- Cu(acac)2 adsorbed on Al-terminated θ-CuAl2(001), acac: acetylacetonate: rev-vdW-DF2 (remark: the surface itself rearranges) longest Cu-O bond length within the adsorbate 2.23 Å